Computed values

Formula & Method & Remark & Work of decohesion to relaxed, pristine free surfaces [J/m^2] & Bulk work of separation W$_{sep}$ for the same planes as the GB [J/m^2] \\
\hline
(42$\bar{6}$1) twin interface in TaN (WC type) & DFT (r2SCAN) & not checked against measurements & 3.67 & 6.66 \\